First-principles data

ErIrGe (Pnma), (101) surface by r2SCAN -> E_surf 1.20 J/m^2
cubic YRh2(111) surface (Fd-3m) by r2SCAN -> E_surf 1.95 J/m^2
tetragonal YAgSb2(113) surface (P4/nmm) by r2SCAN -> E_surf 0.81 J/m^2
orthorhombic MgNiGe(101) surface (Pnma), spin-restricted by r2SCAN -> E_surf 1.05 J/m^2
tetragonal Na8Cd(112) surface (I4/mmm) by r²SCAN+rVV10 (remark: perhaps lowered by a distortion) -> E_surf 0.30 J/m^2
orthorhombic Ta4NbB6(010) surface (Cmmm) by r2SCAN -> E_surf 3.95 J/m^2
Li3YS3 (R-3), (11-23) surface by r2SCAN -> E_surf 0.49 J/m^2
orthorhombic Si2BP(110) surface (Pna2_1) by r2SCAN -> E_surf 1.43 J/m^2
rhombohedral ordered YTe0.5S0.5(10-14) surface (R3m) by r²SCAN+rVV10 -> E_surf 1.06 J/m^2
monoclinic PtTeI2(102) surface (P2_1/m) by r²SCAN+rVV10 -> E_surf 0.30 J/m^2
orthorhombic Rb2Te2(021) surface (Pbam) by r2SCAN -> E_surf 0.22 J/m^2
Hg2CdS3 (Cc), (010) surface by r2SCAN -> E_surf 0.30 J/m^2
tetragonal Zr4NiCu(112) surface (I422), spin-restricted by r2SCAN -> E_surf 1.85 J/m^2
cubic Nb3Co(321) surface (Pm-3n) by r2SCAN -> E_surf 2.58 J/m^2
zinc-blende BP (F-43m), (100) surface by r2SCAN (remark: may be polar) -> E_surf 2.43 J/m^2
orthorhombic TaRu2(012) surface (Pnma) by r²SCAN+rVV10 -> E_surf 3.31 J/m^2
Rb2OsO2F4 (C2/m), (001) surface by r²SCAN+rVV10 -> E_surf 0.28 J/m^2
Rb2AgAs (Cmcm), (100) surface by r²SCAN+rVV10 -> E_surf 0.33 J/m^2
triclinic ZnHPO4·H2O(012) surface (P1) by r²SCAN+rVV10 -> E_surf 0.54 J/m^2
cubic Hf3N4 (I-43d), (321) surface by r2SCAN -> E_surf 2.10 J/m^2
tetragonal Y2Be2GeO7(100) surface (P-42_1m) by r2SCAN -> E_surf 1.29 J/m^2
Zr3Ru (I-42m), (301) surface by r2SCAN -> E_surf 1.81 J/m^2
tetragonal Rb2HgSnTe4(110) surface (I-42m) by r2SCAN (remark: may be polar) -> E_surf 0.41 J/m^2
β-chromium arsenate(110) surface by r²SCAN+U -> E_surf 1.07 J/m^2
orthorhombic MnFeCo6(122) surface (Amm2) by r2SCAN -> E_surf 2.43 J/m^2
orthorhombic Ba6Bi3O(131) surface (Cmc2_1) by r²SCAN+rVV10 -> E_surf 0.45 J/m^2
orthorhombic Bi2Ga4O9(010) surface (Pbam) by r2SCAN -> E_surf 0.70 J/m^2
orthorhombic CsSmMnSe3(010) surface (Cmcm) by r2SCAN -> E_surf 0.27 J/m^2
orthorhombic ScFe2Si2(001) surface (Pbcm) by r2SCAN -> E_surf 1.93 J/m^2
Ag3GeTe4 (Pm-3m), (211) surface by r²SCAN+rVV10 -> E_surf 0.54 J/m^2
tetragonal ordered Sn0.25Ge0.75(211) surface (P-4m2) by r2SCAN -> E_surf 0.92 J/m^2
cubic ordered GaSb0.125P0.875(331) surface (F-43m) by r2SCAN (remark: may be polar) -> E_surf 0.99 J/m^2